DFT results

PtAu5 in P2/m / DFT (PBEsol) / volume: 16.9 Å³/atom
Rb2TeO2F4 in I4/m / HLE16 / median energy of the optical transitions: 12.01 eV
AlAsSe in P21/m / HSE06+D3 / volume: 26.9 Å³/atom
Pb3Cd2Te5 in R-3m / DFT-LDA (remark: doubtful: it includes the strain energy of another functional's geometry) / formation energy: -0.30 eV/atom
C20H16Br4FeS8Se8 in P-1, under biaxial strain of -1.6% in the (010) plane / rVV10 / calculated band gap: 0.00 eV
MnRu4Si3 in I4/mmm / r2SCAN meta-GGA / longitudinal speed of sound in a polycrystal: 6.974 km/s / transverse speed of sound in a polycrystal: 3.790 km/s / elastic Debye temperature: 541.7 K
Au2GaSb2 in Cmc21 / DFT (PBEsol) / formation energy: -0.06 eV/atom
NbPtS2TeSe in P1 / DFT-LDA / density of states within about 0.4 eV of the Fermi level: 0.520 states/eV per atom
Ta5Al in C2/m / DFT (PBEsol) / lowest optical phonon at the zone centre (negative if imaginary): 82.62 cm⁻¹
Cd6SnS3Se4 in Cm / r2SCAN meta-GGA / density of states within about 0.4 eV of the Fermi level: 0.054 states/eV per atom
FeCu4S5 in I-4 / r2SCAN meta-GGA / density: 4.455 g/cm³ / mean distance to the nearest neighbour: 2.230 Å / lattice constant a: 8.209 Å / lattice constant c: 5.203 Å
SnHg2STe2 in P3m1 / PET-MAD-S 1.6 (machine-learned potential) / shear modulus (Hill average): 9.16 GPa / Young's modulus (Hill average): 25.00 GPa / elastic constant C11: 63.60 GPa / elastic constant C12: 48.14 GPa / elastic constant C13: 14.62 GPa / elastic constant C33: 31.72 GPa
antifluorite K2ReCl6 in Fm-3m / r2SCAN meta-GGA (remark: not the ground state) / lattice constant a: 9.848 Å / density: 3.318 g/cm³ / mean distance to the nearest neighbour: 2.613 Å; vs experiment: a = 9.795 Å (K2PtCl6 type), density = 3.34 g/cm³
Li2ZnGeS4 in Aem2 / r2SCAN meta-GGA (remark: doubtful) / hole mass (harmonic mean over directions): 0.704 m_e
BeHgSnSe4 in I-4 / HSE06 hybrid DFT / formation energy: -0.50 eV/atom
MgTiGa2 in P4/mmm / DFT (PBEsol) / elastic Debye temperature: 454.4 K
Li3Y3Pd2PtSi3 in Cc / HSE06 hybrid DFT (remark: doubtful: it includes the strain energy of another functional's geometry) / energy relative to the Imm2 order: 0.041 meV/atom
LaCoAl6 in P4/mmm, constrained to the LaCoGa6 lattice / HSE06 hybrid DFT / calculated band gap: 0.00 eV
Ga6NP4As in P3m1, pressurized to 5 GPa / optPBE-vdW / volume: 18.9 Å³/atom
Ti2Ag3 in I4/mmm / DFT-LDA / density of states within about 0.2 eV of the Fermi level: 1.117 states/eV per atom / spin polarisation near the Fermi level: -0.25 % / largest spin moment on one atom: 0.564 μB
Sb2InSn in P4/mmm, biaxially strained by -3% in the (001) plane, cell otherwise fixed / r2SCAN meta-GGA / mean distance to the nearest neighbour: 2.959 Å / shortest distance from In to its first shell of neighbours: 2.959 Å / longest distance from In to its first shell of neighbours: 3.064 Å
VOF2 in Imm2, parallel spin alignment / LDA+U / largest spin moment on one atom: 0.764 μB
Li2RaTiSe4 in I-42m / sX-LDA / calculated band gap: 2.49 eV
InBiS2 in R-3m, biaxially strained by +2.4% in the (0001) plane, cell otherwise fixed / r²SCAN+rVV10 / density of states within about 0.2 eV of the Fermi level: 0.143 states/eV per atom
Y2Cr2C3 in C2/m / PBEsol+DMFT / largest lasting moment of a d shell in the paramagnet: 0.236 μB / largest instantaneous moment of a d shell: 1.874 μB / mass enhancement of the quasiparticles: 1.188
FePd4Ni4 in C2/m / PET-OMat-S (machine-learned potential) / formation energy: -0.01 eV/atom
InAlO3 in R3c, biaxially strained by -1.5% in the (0001) plane, cell otherwise fixed / DFT (PBEsol) / static dielectric constant: 12.8
Ca2SnSiP4 in I-4, on the lattice of Cd2SnSiP4 / HSE06 hybrid DFT / calculated smallest direct gap: 2.475 eV
BaNa2GeSSe3 in P1 / DFT (PBEsol) (remark: doubtful: it relaxed to a cell whose proportions differ from the given one's by over 8%) / volume: 25.8 Å³/atom
Hf2Sn3Se10 in C2/m, +1.5% biaxial strain in the (001) plane / HSE06+D3(BJ) / calculated smallest direct gap: 0.832 eV
Zr2TiS2Se4 in P3m1, biaxially strained by +2% in the (0001) plane, cell otherwise fixed / rVV10 (remark: doubtful: the gap is so narrow that the bands may be crossed or inverted) / calculated smallest direct gap: 0.235 eV
Cr5Ni3 in Cmmm / r2SCAN meta-GGA (remark: without LO-TO splitting) / highest zone-center phonon frequency: 325 cm-1